DFT results

Calculations on an isolated pair of neutral Se and Br atoms (lowest electronic state found, relative to the separate atoms) with scalar-relativistic Hartree-Fock (remark: not checked against measurements) yield a V(r = 0.7 Å) of 601.0 eV, a V(r = 0.8 Å) of 356.6 eV, a V(r = 0.9 Å) of 224.7 eV, a V(r = 1 Å) of 147.3 eV, a V(r = 1.1 Å) of 98.22 eV and a V(r = 1.2 Å) of 65.38 eV.

Calculations on a single gas-phase pair of neutral As and Sn atoms (lowest-energy electronic solution found, vs. two non-interacting atoms) with scalar-relativistic PBE0 (remark: not checked against measurements) yield a V(r = 2.2 Å) of -2.151 eV.

With scalar-relativistic CCSD(T), we obtain for a single gas-phase pair of neutral Be and Cr atoms (lowest-energy electronic solution found, vs. two non-interacting atoms) (remark: not checked against measurements) a V(r = 2.2 Å) of -0.419 eV.

With scalar-relativistic PBE0, we obtain for a single gas-phase pair of neutral Be and Ti atoms (lowest-energy electronic solution found, vs. two non-interacting atoms) (remark: not checked against measurements) a V(r = 0.07 Å) of 11168.6 eV, a V(r = 0.1 Å) of 6603.1 eV, a V(r = 0.125 Å) of 4651.9 eV, a V(r = 0.15 Å) of 3449.4 eV, a V(r = 0.2 Å) of 2071.1 eV and a V(r = 0.25 Å) of 1320.9 eV.